Calculated properties

According to HSE06 with spin-orbit coupling, on the junction's k-mesh, orthorhombic InLiGeO4 [Pnma] has a computed energy gap Eg of the crystal forming the junction (spin-orbit interaction included) of 4.26 eV.
At the r²SCAN level, the full-Heusler TiCo2Si(211) surface shows a vacuum work function of 3.88 eV.
According to HSE06, orthorhombic Dy2O5C [Cmcm] has a HSE06 lattice thermal conductivity in the a direction at 300 K from the phonon BTE of 3.35 W/m-K, a phononic thermal conductivity κph parallel to the crystallographic b axis at 300 K from the BTE at the HSE06 level of 2.93 W/m-K, a κL along c at 300 K (HSE06, phonon BTE) of 3.25 W/m-K, a MFP below which phonons contribute 50% of κ_lat at 300 K (HSE06, BTE) of 16.5 nm, a directionally averaged lattice thermal conductivity κL of the isotopically pure crystal at 300 K from the HSE06 phonon BTE of 3.19 W/m-K and a fractional four-phonon scattering rate Γ4/Γ_tot of heat-carrying phonons at 300 K from the HSE06 Boltzmann transport equation (BTE) of 16.8 %.
According to Meep, on r2SCAN, Y5Sc4GaGe3 [Cm] (gap: HSE06, wavelength: 193, period: 100, width: 30, height: 150) has a polarization extinction ratio (PER) of the wire grid at 193 nm of 19.6 dB and a pass-axis transmittance of the wire grid at 193 nm of 30 %.
At the r2SCAN, of the electrons alone, at long wavelengths level, stannite GaZn2CuS4 shows an optical birefringence of 0.027 and a refractive index n of 2.508.
At the r²SCAN level, the monoclinic Ru4U2Y3(100) surface [C2/m] shows a surface energy σ of 1.34 J/m2.
According to r2SCAN+rVV10, the tetragonal InNaS2(211) surface [I-42d] has a surface energy σ of 0.64 J/m2.
According to r²SCAN, MgV2Mo2S8 [Imm2] has a cell volume per atom of 18.7 A^3/atom.